First-principles data

aqueous [Co(C9H6NO)(H2O)4]⁺, octahedral, quartet, ligand bound by 1 phenolic O and 1 ring N; ligand, in any protonation state: 8-hydroxyquinolinate
functional: ωB97M-V/SMD//B3LYP-D4 with no outer waters
IAO charge on Co: 1.40 e
intrinsic atomic orbital charge on the 8-hydroxyquinolinate ligand: -0.73 e
⟨q<sub>IAO</sub>⟩ of the H₂O ligands: 0.08 e
q<sub>IAO</sub>(most positive H): 0.432 e
spin population ρ<sub>s</sub>(Co): 2.78